Q: What does rev-vdW-DF2 give for an ordered monolayer of the silanetriol C11H26O4Si (O-H* + R-Si(OH)3 → O-Si(OH)2R* + H2O, R = 11-hydroxyundecyl) on α-cristobalite SiO$_2$(101) slab with a single-silanol surface coverage of 4.9 per nm² (remark: this kind of calculation missed its lab check; the silanes aren't cross-linked)?
A: The energetically most favourable coverage on a per-molecule basis, of 2.45 and 4.9 is 4.90 molecules/nm².